Computed values

We ran r2SCAN-L on AgSb (I41/amd) and found that its calculated Eg is 0.00 eV.

We ran r2SCAN meta-GGA on AsInNSb (R3m) and found that its formation energy is 0.35 eV/atom.